Calculated properties

[DFT (PBEsol)] PbS6SnTi2 (P4/mmm): density of states within about 0.2 eV of the Fermi level = 0.307 states/eV per atom
[DFT (PBEsol)] AlMnPd2 (I4/mmm) (remark: not the ground state): magnetic moment = 0.00 μB/atom